formula; space group; case; theory; remark; result
1T'-molybdenum ditelluride; -; pressure: 1 GPa; rev-vdW-DF2; -; DOS near EF (about ±0.4 eV) 0.389 states/eV per atom
Pt3SnS4Se4; P3m1; pressure: 0.5 GPa; DFT-LDA; -; DOS near EF (about ±0.4 eV) 0.159 states/eV per atom
Ni3PdCo3Fe7; P4mm; -; BEEF-vdW; -; "DOS near EF (about ±0.4 eV) 0.911 states/eV per atom; spin polarization near EF -59.19 %; largest on-site spin moment 2.760 μ_B"
ScMnSi; Pnma; on the lattice of ScMnGe; GGA-PBEsol; -; "DOS near EF (about ±0.4 eV) 0.860 states/eV per atom; largest on-site spin moment 2.378 μ_B"
Sn4NbS8Se2; P3m1; +4.5% shear deformation between [11-20] and [0001]; BEEF-vdW; -; DOS near EF (about ±0.4 eV) 0.168 states/eV per atom
Al3PtTi2; P6_3/mmc; -; PBEsol+SOC; -; "DOS near EF (about ±0.4 eV) 0.960 states/eV per atom; largest on-site spin moment 0.089 μ_B; max. abs. orbital moment on a single atom 0.004 μ_B"
InGa5AsBi5; P3m1; -; r²SCAN; -; DOS near EF (about ±0.4 eV) 0.073 states/eV per atom
TiHf4Se5Te5; P3m1; +0.75% axial strain in the [1-100] direction; HSE; -; DOS near EF (about ±0.4 eV) 0.177 states/eV per atom
Al6CrHf; P4/mmm; 120° spin spiral; SOGGA; -; "DOS near EF (about ±0.4 eV) 0.432 states/eV per atom; largest on-site spin moment 1.429 μ_B"
Al2TaHf3C2; P-3m1; P-3m1 configuration, 17% heteroatomic pairs; HSE; -; DOS near EF (about ±0.4 eV) 0.236 states/eV per atom
Ni2LuSi3; I4/mmm; -; MS2; -; DOS near EF (about ±0.4 eV) 0.461 states/eV per atom
Al2InN2As; P3m1; using the GaAl2N2As cell parameters; GGA-PBEsol; -; DOS near EF (about ±0.4 eV) 0.253 states/eV per atom
Al4Co4NbTaTi2; Cm; -; optB88-vdW; -; DOS near EF (about ±0.4 eV) 0.689 states/eV per atom
V2WTaS8; Pmm2; NSP calculation; BEEF-vdW; -; DOS near EF (about ±0.4 eV) 0.588 states/eV per atom
Pd5Pt2Fe2; C2/m; FM; GGA-PBEsol; -; "DOS near EF (about ±0.4 eV) 0.969 states/eV per atom; spin polarization near EF -16.04 %; largest on-site spin moment 3.135 μ_B"
WNiSe4; P2/c; -; rMGGAC; doubtful: the run may have ended in a false, metastable or unconverged electronic or spin state; DOS near EF (about ±0.4 eV) 0.621 states/eV per atom
VMo3Se4Te4; Pm; -1.5% axial strain in the [010] direction; r2SCAN+rVV10; -; "DOS near EF (about ±0.4 eV) 0.373 states/eV per atom; strain energy per atom 2.345 meV atom⁻¹; uniaxial stress (tension positive) -1.991 GPa"
NiCoFe14; I4/mmm; -; GGA-PBEsol; -; "DOS near EF (about ±0.4 eV) 0.937 states/eV per atom; spin polarization near EF 5.45 %; largest on-site spin moment 2.413 μ_B"
InAu2Fe; Pmmm; -; HSE03; -; "DOS near EF (about ±0.4 eV) 0.318 states/eV per atom; largest on-site spin moment 3.338 μ_B"
CuMn7O8; P4/mmm; -; GGA-PBEsol; not the ground state; "DOS near EF (about ±0.4 eV) 0.473 states/eV per atom; spin polarization near EF 22.31 %; Voigt–Reuss–Hill shear modulus 30.35 GPa; VRH-averaged elastic modulus E 83.19 GPa; elastic stiffness coefficient c11 180.4 GPa; elastic stiffness coefficient c12 125.2 GPa"
MgIn2SiSn2; Ibam; -; HSE; -; DOS near EF (about ±0.4 eV) 0.316 states/eV per atom
ScLa5P6; C2/m; -; GGA-PBEsol; -; DOS near EF (about ±0.4 eV) 0.204 states/eV per atom
Cu4CaSbAs; Cmmm; pressure: 3 GPa; WC; -; DOS near EF (about ±0.4 eV) 0.237 states/eV per atom
MoV11; Immm; -; DFT-LDA; -; DOS near EF (about ±0.4 eV) 1.534 states/eV per atom
Al7P2As3Bi2; R3m; -; r2SCAN+rVV10; -; DOS near EF (about ±0.4 eV) 0.060 states/eV per atom
Zn4Ni2ScY5; C2/m; (001) plane strained biaxially by +3%; MS-PBEl; -; DOS near EF (about ±0.4 eV) 0.685 states/eV per atom
Cu5Mg5SrBa; Pmmm; -; r²SCAN; -; DOS near EF (about ±0.4 eV) 0.493 states/eV per atom
PtPd6Ge4; P3m1; -; optB86b-vdW; -; DOS near EF (about ±0.4 eV) 0.349 states/eV per atom
NbWCo10; P312; -; optPBE-vdW; -; "DOS near EF (about ±0.4 eV) 1.356 states/eV per atom; spin polarization near EF -34.42 %; largest on-site spin moment 1.116 μ_B"
ordered PtGe0.5Sn0.5; Pmma; -; r2SCAN+SOC; -; DOS near EF (about ±0.4 eV) 0.382 states/eV per atom
VW3S4Se4; Imm2; -; rVV10; -; DOS near EF (about ±0.4 eV) 0.326 states/eV per atom
WPO4F; C2/c; +2% biaxial strain in the (001) plane; r²SCAN; -; "DOS near EF (about ±0.4 eV) 0.690 states/eV per atom; strain energy per atom 3.685 meV atom⁻¹; average in-plane stress (σxx + σyy)/2 (tensile > 0) 2.534 GPa"